Within r2SCAN+rVV10, the band of the symmetric Si-H stretch of SiH2 bonded to C and Si (one mode per cell) at the reacting site after the step SiH3CH3(g) → SiH2CH3* + H* (at an adatom and the nearest rest atom (bare Si and bare Si)) on clean Si(111)-2×2 with adatoms (A_cell = 1.5 nm²) (remark: not checked against measurements; this method's intensities are noisy on Si and Ge, and weak ones by twofold or more; the product may have lower forms) is found to have an infrared intensity (per cell, field normal to the surface) of 5.8 km/mol.

Within rev-vdW-DF2, the band of the bend of OH bonded to Si (the highest in wavenumber of 3 such; one mode per cell) at the reacting site after the step O-H* + Si(nPr)(OMe)3 → O-Si(nPr)(OMe)2* + MeOH on alpha-cristobalite SiO2 (101) surface carrying 4.9 × 10¹⁴ single silanols/cm² (A_cell = 1.6 nm²) (remark: not checked against measurements; the product may have lower forms) is found to have an infrared intensity (per cell, field normal to the surface) of 3.1 km/mol.

Within rev-vdW-DF2, the band of the antisymmetric C-H stretch of CH3 bonded to Si (2 modes per cell) at the reacting site after the step N-H* + SiMe2(NMe2)2 → N-SiMe(NMe2)2* + CH4 on β-Si3N4(0001) with 6.0 NH2 and 6.0 NH per nm² (1.5 nm² cell) (remark: not checked against measurements; the product may have lower forms) is found to have an infrared intensity (per cell, field normal to the surface) of 7.3 km/mol.

The band of the antisymmetric deformation of CH3 bonded to Si (6 modes per cell) at the reacting site after the step SiMe3(NMe2) → SiMe3* + NMe2* on clean (-111) facet of m-HfO2 (A_cell = 1.3 nm²) was studied in r2SCAN+rVV10 (remark: not checked against measurements; the product may have lower forms), where its infrared intensity (per cell, field normal to the surface) equals 5.7 km/mol.

The band of the rock of CH3 bonded to Si (mixed with the antisymmetric Si-C stretch of CH3 bonded to Si; the lower in wavenumber of 2 such; one mode per cell) at the reacting site after the step O-H* + SiMe2(NMe2)2 → O-SiMe2(NMe2)* + HNMe2 on hydroxylated alpha-Al2O3 (0001) carrying 15.3 × 10¹⁴ bridging OH/cm² (A_cell = 1.4 nm²) was studied in r2SCAN+rVV10 (remark: not checked against measurements; the product may have lower forms), where its infrared intensity (per cell, field normal to the surface) equals 3.4 km/mol.

The band of the bend of OH bonded to Mo and Zn (the higher in wavenumber of 2 such; one mode per cell) at the reacting site after the step O-H* + MoO2Cl2 → O-MoO2Cl* + HCl on hydroxylated wurtzite ZnO(0001) surface at a bridging OH coverage of 5.6 nm⁻² (A_cell = 1.1 nm²) was studied in DFT-PBEsol (remark: not checked against measurements; the slab has an unscreened polarization field; the product may have lower forms), where its infrared intensity (per cell, field normal to the surface) equals 19 km/mol.

Within DFT-PBEsol, the band of the Ge-H stretch of GeH bonded to three Ge (2 modes per cell) at the reacting site before the step SiH3* → SiH* + H2(g) (at two bonded surface atoms (Ge-SiH3 and Ge-H)) on otherwise H-covered Ge(110) (1.4 nm² cell) (remark: not checked against measurements) is found to have an infrared intensity (per cell, field normal to the surface) of 24 km/mol.

The band of the antisymmetric N-C stretch of CH3 bonded to N (mixed with the skeletal bend at Hf bonded to three N and three Ru; one mode per cell) at the reacting site after the step Hf(NMe2)4 → Hf(NMe2)3* + NMe2* on bare Ru(0001) (1.0 nm² cell) was studied in rev-vdW-DF2 (remark: not checked against measurements; the product may have lower forms), where its infrared intensity (per cell, field normal to the surface) equals 4.4 km/mol.